r²SCAN run on hcp Ru(0001) / 1 atomic plane of bcc Ta(110) / hcp Ru(0001) junction, layers given from bottom to top, coincidence supercell of 11:9:11 surface cells, strain ≤ 0.1%, close-packed directions rotated by 5° then 5° from one crystal to the next (remark: this method missed its lab check; an idealized interface) finished: work of adhesion W_ad at the Ta/upper Ru interface = 5.46 J m-2
RPBE run on the hcp Re(0001) / fcc Rh(111) junction, listed from the bottom up, strained by up to 1.3%, close-packed rows parallel (remark: the same calculation in r2SCAN missed its lab check; an idealized interface) finished: W_ad (Rh on Re) = 4.85 J m-2